With VASP (PBE, k-mesh), we obtain for OV in its neutral charge state with a cap of three germanium atoms in 3C-SiC subjected to a strain of (+0.8, +0.8, 0)% an E_ZPL of 0.9675 eV.
With ΔSCF with r²SCAN (spin-purified singlet), we obtain for the C_B(-1,-1) C_B(0,0) C_B(1,0) C_B(1,1) C_N(-1,-1) C_N(0,0) C_N(1,0) Be_B(0,-1) defect complex in hBN at strain ε = (0%, +1%) an E_ZPL of 2.690 eV.
Calculations on OV⁰ in 3C-SiC with back C at (−1, −1, +1)% strain with ΔSCF r²SCAN yield an E_ZPL of 1.183 eV.